Computed values

| Formula | Space group | System | Theory | Result |
|---|---|---|---|---|
| Y2Tc2C3 (yttrium technetium carbide) | C2/m, no. 12 | - | r2SCAN with the coupling to phonons | Sommerfeld coefficient γ in r2SCAN, with any correction for spin-orbit coupling 8.76 mJ/(mol K²) |
| Y3Te2S2 | C2/m, no. 12 | - | Eliashberg theory (on r2SCAN's linear response, with PBEsol's spin-orbit correction) | Sommerfeld coefficient γ in r2SCAN, with any correction for spin-orbit coupling 5.10 mJ/(mol K²); superconducting temperature by anisotropic Eliashberg theory in r2SCAN, with any correction for spin-orbit coupling 0.0 K; electron-phonon coupling λ 0.25; superconducting temperature by isotropic Eliashberg theory in r2SCAN, with any correction for spin-orbit coupling 0.0 K; product of λ and the phonons' mean square energy in r2SCAN, with any correction for spin-orbit coupling 92 meV²; logarithmic mean energy of the phonons that couple 15.3 meV |
| Rh3Se8 (rhodium selenide) | R-3, no. 148 | - | r2SCAN with the coupling to phonons | Sommerfeld coefficient γ in r2SCAN, with any correction for spin-orbit coupling 8.79 mJ/(mol K²) |
| Hf2Zr2O (hafnium zirconium oxide) | P4/mmm, no. 123 | - | Eliashberg theory (on r2SCAN's linear response, with PBEsol's spin-orbit correction) | Sommerfeld coefficient γ in r2SCAN, with any correction for spin-orbit coupling 11.05 mJ/(mol K²); superconducting temperature by anisotropic Eliashberg theory in r2SCAN, with any correction for spin-orbit coupling 0.5 K; electron-phonon coupling λ 0.42; superconducting temperature by isotropic Eliashberg theory 0.4 K; London penetration depth without defects in r2SCAN, with any correction for spin-orbit coupling 52 nm; coherence length without defects in r2SCAN, with any correction for spin-orbit coupling 1153 nm |
| ZrTi2Ga4 intermetallic | I4/mmm, no. 139 | - | r2SCAN with the coupling to phonons | Sommerfeld coefficient γ in r2SCAN, with any correction for spin-orbit coupling 14.25 mJ/(mol K²) |
| HfZr3 intermetallic | P6_3/mmc, no. 194 | - | Eliashberg theory (on r2SCAN's linear response, with PBEsol's spin-orbit correction) | Sommerfeld coefficient γ in r2SCAN, with any correction for spin-orbit coupling 9.84 mJ/(mol K²); superconducting temperature by anisotropic Eliashberg theory in r2SCAN, with any correction for spin-orbit coupling 0.8 K; electron-phonon coupling λ 0.49; superconducting temperature by isotropic Eliashberg theory 0.8 K; London penetration depth without defects in r2SCAN, with any correction for spin-orbit coupling 64 nm; coherence length without defects in r2SCAN, with any correction for spin-orbit coupling 461 nm |
| Y4As3 (yttrium arsenide) | R-3m, no. 166 | - | r2SCAN with the coupling to phonons | Sommerfeld coefficient γ in r2SCAN, with any correction for spin-orbit coupling 7.44 mJ/(mol K²) |
| ScRhGa3 intermetallic | Pnma, no. 62 | spin-orbit: if heavy | r2SCAN with the coupling to phonons | Sommerfeld coefficient γ in r2SCAN, with any correction for spin-orbit coupling 6.11 mJ/(mol K²) |